| compound | space group | method | remark | formation energy referenced to the P2/m phases of TaNb$_{3}$Mo$_{4}$ and TaW$_{3}$Mo$_{4}$ [meV per atom] |
|---|---|---|---|---|
| TaNbW$_{2}$Mo$_{4}$ | P2/m, no. 10 | DFT-HSE06 | doubtful | -13.55 |